When the reaction Hf(NMe2)4 → HfC8H24N4(H)* (in which the surface's O-H bond parts, with what it took from the surface in brackets; Hf(NMe2)4 = tetrakis(dimethylamido)hafnium) at a full inhibitor layer of 1-octanethiol (bound by OctSH + OH* → C8H17S* + H2O; 4.2 per nm²) on amorphous HfO2 with 6.7 OH per nm² (1.19 nm² cell, gas at 10 Pa) is calculated with transition-state theory on rev-vdW-DF2//r2SCAN+rVV10 (remark: not checked against measurements; from a constrained structure, not a true saddle; one patch of a glass that a learned potential made; the final products' energy is unknown; with estimated vibrations), the log10(r_net / s⁻¹) per site at 150 °C, competing reactions neglected is -48.7, the log10(r_net / s⁻¹) per site at 250 °C, competing reactions neglected is -40.4 and the log10(r_net / s⁻¹) per site at 350 °C, competing reactions neglected is -34.8.
When the reaction Si3H8 → SiH(SiH3)2* + H* (opening one of the surface's Si-Si bonds) on Si(110) surface with each topmost Si atom capped by one hydrogen atom (1.25 nm² supercell, gas pressure 10 Pa) is calculated with transition-state theory on HSE06-D3(BJ)//r2SCAN+rVV10 (remark: r2SCAN+rVV10 missed its lab check on sticking probabilities; the product can fall back, so it assumes a further step that takes 1 s; with estimated vibrations), the log10(r_net / s⁻¹) per site at 150 °C, competing reactions neglected is -24.0, the log10(r_net / s⁻¹) per site at 250 °C, competing reactions neglected is -19.4, the log10(r_net / s⁻¹) per site at 350 °C, competing reactions neglected is -16.9 and the log10(r_net / s⁻¹) per site at 450 °C, competing reactions neglected is -16.3.
When the reaction Ru(cymene)(C6H7)* + H2 → Ru(C6H7)(H2)* + cymene (with the co-reactant's H-H bond parted) on Cu2O(100) with 5.6 bridging OH per nm² (a model of copper's native oxide), carrying the product of Ru(cymene)(chd) → C16H21Ru* + H* (by C-H scission, and then H2O leaves to the gas, taking the surface's OH with it) (1.43 nm² supercell, gas pressure 10 Pa) is calculated with transition-state theory on rev-vdW-DF2//r2SCAN+rVV10 (remark: not checked against measurements; a lower path may exist; crowded by its periodic images; from a constrained structure, not a true saddle; the precursor's own reaction is doubtful; with estimated vibrations), the log10(r_net / s⁻¹) per site at 150 °C, competing reactions neglected is -14.9, the log10(r_net / s⁻¹) per site at 250 °C, competing reactions neglected is -11.3, the log10(r_net / s⁻¹) per site at 350 °C, competing reactions neglected is -8.9 and the log10(r_net / s⁻¹) per site at 450 °C, competing reactions neglected is -7.1.
When the reaction O-H* + Ru(cymene)(chd) → O-Ru(chd)(cymene·H)* (Ru(cymene)(chd) = (1,3-cyclohexadiene)(p-cymene)ruthenium) on hydroxylated m-ZrO2(-111) with 4.5 × 10¹⁴ bridging OH/cm² (1.33 nm² supercell, gas pressure 10 Pa) is calculated with transition-state theory on ωB97M-V//r2SCAN+rVV10 (remark: r2SCAN+rVV10 missed its lab check on sticking probabilities; a lower path may exist; the product can fall back, so it assumes a further step that takes 1 s; with estimated vibrations), the log10(r_net / s⁻¹) per site at 150 °C, competing reactions neglected is -18.0, the log10(r_net / s⁻¹) per site at 250 °C, competing reactions neglected is -17.2, the log10(r_net / s⁻¹) per site at 350 °C, competing reactions neglected is -16.9 and the log10(r_net / s⁻¹) per site at 450 °C, competing reactions neglected is -16.6.